## [MoO(OH)₄]⁻(aq), square pyramidal, doublet
B3LYP-D4/C-PCM with 12 explicit outer waters results
mean bond length from Mo to oxo: 1.696 Å
mean bond length from Mo to hydroxide: 1.987 Å
mean number of hydrogen bonds donated to the outer waters: 4
mean number of hydrogen bonds accepted from the outer waters: 7.7